DFT results

rev-vdW-DF2//r2SCAN+rVV10 run on α-AlF3(01-12) at its sixfold site, reaction Al* + 3 F* + 3 H2(g) → Al vacancy + AlH3(g) + 3 HF(g) at a top Al atom (originally bonded to 6 F), 1.92 nm² cell (remark: r2SCAN+rVV10 missed its lab check on which materials etch) finished: net reaction energy per atom removed = 9.92 eV